DFT results

- SrBaHfVO6 [F-43m], FM: WC magnetization M 0.10 μ_B/atom
- HfVO4 [C2/m], +2.4% equibiaxial strain in (001): optB88-vdW magnetization M 0.17 μ_B/atom